Task: estimate the HSE06 with spin–orbit coupling result for electrons in Sr₆SeS₅ in C2/m, No. 12.
Answer: absolute Seebeck coefficient S(T = 600 K) at doping level N = 1e+18 cm⁻³ -583 μV K⁻¹, absolute Seebeck coefficient S(T = 600 K) at doping level N = 1e+19 cm⁻³ -385 μV K⁻¹, absolute Seebeck coefficient S(T = 600 K) at doping level N = 1e+20 cm⁻³ -196 μV K⁻¹ and absolute Seebeck coefficient S(T = 600 K) at doping level N = 1e+21 cm⁻³ -56 μV K⁻¹